Computed values

DFT-r2SCAN gives HfP4S12 (I41/a) a phonon cut-off frequency ν_max of 630 1/cm, an average phonon frequency of 275 1/cm, a ΘD from the first moment of the phonon DOS of 527 K, a max. phononic bandgap width of 103 1/cm, a ZPE of 51.1 meV/atom and a specific heat cv at 298 K of 0.516 J/(g K).